Computed values

Crystal	Space group	Case	Theory	Remark	Result
zinc-blende CSi	-	C vacancy (V(C)), 3C polytype, charge +1, spin 1/2, about Cs symmetry, nucleus: C with 4 Si at 1.86 to 1.90 Å, 3.57 Å from the atom with the most spin, mean of 4 alike	r2SCAN on HSE06 geometries	-	net spin on the atom (in its Voronoi cell) 0.029 electrons
amorphous In-Ga-Zn-O (In:Ga:Zn = 3:1:2)	-	O atom (bonded to 2 In and 2 Zn; 3.59 Å from the defect) at an O vacancy (charge +2; the missing O was bonded to 2 In and 2 Zn; nearest metals Zn at 2.1 Å, In at 2.4 Å, In at 2.5 Å, Zn at 2.5 Å and In at 3.2 Å)	HSE06 on r2SCAN geometries	such values missed their lab check; a learned potential made the glass	quadrupole coupling C_Q of ¹⁷O 3.54 MHz
O3SrTi	Pm-3m	cubic perovskite structure, in tension along [110], other stresses relaxed	r2SCAN	in r2SCAN the structure is unstable, or nearly so, even before it's strained; run without spin, though a magnetic state lies lower at the highest stress	volume change (at 1% tensile strain) 0.5 %; volume change (at 2.5% tensile strain) 1.4 %; volume change (at 5% tensile strain) 2.8 %; volume change (at 7.5% tensile strain) 4.4 %; volume change (at 10% tensile strain) 6.0 %; volume change (at 12.5% tensile strain) 7.7 %
hydrogen interstitial (H_i) in low-density amorphous InGaZnO4, density 4.75 g/cc	-	168-atom supercell, sample 2, E_F at the CBM, referenced to ½H2	r2SCAN	a learned potential made the glass; not checked against measurements; includes a lasting rearrangement of the glass	formation energy at the most stable site (charge -1, as a hydroxyl beside two trapped electrons) -0.44 eV
rutile O2Sn	P4_2/mnm	Ti interstitial (Ti(i))	DD-RSH-CAM	a lower state may be missing; less sure for a partly filled d or f shell; the host's gap may be too wide; this method missed its lab check	transition level above valence band (+4/+3) 2.69 eV; transition level below conduction band (+4/+3) 1.45 eV
the reaction COH* → OH* + C* on Si-terminated TaSi2(10-12)	-	-	rev-vdW-DF2	not checked against measurements; the surface itself rearranges	reaction energy (each species adsorbed separately) -0.97 eV
α-Al2O3	R-3c	Ir interstitial (Ir(i)), net spin moment: 1 μB for charge +2, 0 μB for charge +1	r2SCAN	such values missed their lab check	relaxation energy (charge +2, from the geometry of charge +1) 1.88 eV; Huang Rhys factor (charge +2, from the geometry of charge +1) 65; effective phonon energy (charge +2, along the +2/+1 configuration coordinate) 24 meV; relaxation energy (charge +1, from the geometry of charge +2) 1.91 eV; Huang Rhys factor (charge +1, from the geometry of charge +2) 58; effective phonon energy (charge +1, along the +2/+1 configuration coordinate) 28 meV
gas-phase reaction [BH2F]2 → 2 BH2F	-	-	a collision-limit estimate on CCSD(T)//PBE0-D3(BJ)	not checked against measurements	log10 of an upper bound on the high-pressure rate constant in s⁻¹ (200 °C) 12.3